compound  case  functional  remark  separation of the rhodium atom from its closest neighbor [angstrom]
one Rh interstitial in carbon-doped oxide (SiCOH) with one in four bridges being CH₂  charge 0, mean over cells' lowest sites  r2SCAN  this method missed its lab check; the glass is a bond-switching model  1.86
single interstitial Rh atom in a-Hf₂Si₂O₅N₂  charge -1, mean over cells' lowest sites  r2SCAN  this method missed its lab check; a learned potential made the glass  2.04